Simulation summary

formula	symmetry	theory	result
La3Co4Si4Cl	I-4m2	DFT-r2SCAN	average surface energy γ$_{avg}$ of the Wulff particle 0.87 J/m²; relative area of the most exposed facet family in the Wulff construction 53 %; flatness of the equilibrium crystal shape 2.76; elongation ratio of the Wulff shape 1; sphericity of the Wulff shape 0.79; 5 nm particle formation energy -0.736 eV/atom
AsS$_3$(110) slab	P4$_1$32	r2SCAN+rVV10	E$_{surf}$ 0.07 J/m²